First-principles data

perovskite SrTiO3 with 4 Ba for Sr in 8 formula units, one quasi-random cell, (111) film at +2% biaxial strain, space group Cc
functional: DD-PBE0 on r2SCAN+rVV10 geometries
remark: not checked against measurements; for one orientation of the dopants
calculated band gap: 3.84 eV